Simulation summary

## cubic iridium (space group Fm-3m, cubic), freestanding NW (wire axis ∥ [110], D = 0.45 nm), 3 atoms per unit cell
RPBE on rescaled r2SCAN geometries results
remark: the relaxation wasn't fully converged; functionals differ widely on its moments
Fermi-level DOS per atom: 2.43 states/(eV atom)

## cubic ruthenium monoaluminide (space group Pm-3m, cubic), freestanding NW (wire axis ∥ [110], D = 0.57 nm), 8 atoms per unit cell, composition Al4Ru4
PBEsol + non-self-consistent spin-orbit coupling on rescaled r2SCAN geometries results
remark: functionals differ widely on its moments; its moments gain little, and may vanish with more k-points; run without spin, though it may be magnetic
Fermi-level DOS per atom: 1.21 states/(eV atom)

## hexagonal molybdenum monophosphide (space group P-6m2, hexagonal), freestanding NW (wire axis ∥ [10-10], D = 1.2 nm), 44 atoms per unit cell, composition Mo22P22
PBEsol on rescaled r2SCAN geometries results
remark: functionals differ widely on its moments
Fermi-level DOS per atom: 0.688 states/(eV atom)

## Rh (space group Fm-3m), free-standing 1.21 nm thick (110) film, 9 atomic layers, with 9.8 O atoms/nm² adsorbed in an ordered layer on the top face
PBEsol on rescaled r2SCAN geometries results
remark: functionals differ widely on its moments
N(EF) per atom of the conductor: 1.59 states/(eV atom)

## cubic aluminium (space group Fm-3m, cubic), freestanding 1.79 nm (100) film, 9 monolayers
DFT-r2SCAN results
Fermi-level DOS per atom: 0.390 states/(eV atom)

## cubic gold dialuminide (space group Fm-3m, cubic), randomly distributed substitutional Au on Al sites, defect-to-lattice-site ratio 5.8:100, corresponding to 9% of the aluminum positions
DFT-PBEsol results
Fermi-level DOS per atom: 0.32 states/(eV atom)

## orthorhombic hafnium monosilicide (space group Pnma, orthorhombic), randomly distributed substitutional Si on Hf sites, defect-to-lattice-site ratio 6.2:100, corresponding to 12% of the hafnium positions
r2SCAN on PBEsol geometries results
remark: many defects may have changed form on relaxing; not fully relaxed
Fermi-level DOS per atom: 0.33 states/(eV atom)

## cubic nickel monoaluminide (space group Pm-3m, cubic), freestanding 2.23 nm (110) film, 11 monolayers
DFT-r2SCAN results
Fermi-level DOS per atom: 0.429 states/(eV atom)

## cubic rhodium aluminide (space group Pm-3m, cubic), randomly distributed substitutional Cl on Rh sites, defect-to-lattice-site ratio 2.8:100, corresponding to 6% of the rhodium positions
r2SCAN on PBEsol geometries results
remark: many defects may have changed form on relaxing
Fermi-level DOS per atom: 0.22 states/(eV atom)

## cubic zirconium(III) nitride (space group Fm-3m, cubic), randomly distributed substitutional Si on Zr sites, defect-to-lattice-site ratio 12.0:100, corresponding to 24% of the zirconium positions
LDA on PBEsol geometries results
remark: the lattice partly rebuilt itself on relaxing
Fermi-level DOS per atom: 0.31 states/(eV atom)

## tetragonal niobium monoarsenide (space group I4_1md, tetragonal), freestanding 0.69 nm (100) film, 4 monolayers
PBEsol on rescaled r2SCAN geometries results
remark: a slightly lower magnetic state may exist
Fermi-level DOS per atom: 0.903 states/(eV atom)

## hexagonal elemental ruthenium (space group P6_3/mmc, hexagonal), freestanding 2.35 nm (10-10) film, 20-atomic-layer slab, Ru-terminated on both sides with an unrelaxed first interlayer spacing of 0.78 Å
RPBE on rescaled r2SCAN geometries results
remark: functionals differ widely on its moments
Fermi-level DOS per atom: 0.976 states/(eV atom)

## cubic wolfram (space group Im-3m, cubic), freestanding NW (wire axis ∥ [111], D = 0.94 nm), 12 atoms per unit cell
DFT-r2SCAN results
Fermi-level DOS per atom: 0.979 states/(eV atom)

## tetragonal moly disilicide (space group I4/mmm, tetragonal), freestanding 1.13 nm (110) film, slab of 5 atomic layers, ordered N adlayer (5.6 atoms/nm²) on the top surface
PBEsol on rescaled r2SCAN geometries results
N(EF) per atom of the conductor: 0.323 states/(eV atom)

## CuAl2 (space group I4/mcm), free-standing 0.71 nm thick (110) film, 7 atomic layers, both faces Al-terminated and cut 0.77 Å above the next Cu layer
PBEsol on rescaled r2SCAN geometries results
Fermi-level DOS per atom: 0.409 states/(eV atom)

## orthorhombic titanium disilicide (space group Cmcm, orthorhombic), randomly distributed substitutional Si on Ti sites, defect-to-lattice-site ratio 6.1:100, corresponding to 18% of the titanium positions
DFT-PBEsol results
remark: many defects may have changed form on relaxing
Fermi-level DOS per atom: 0.31 states/(eV atom)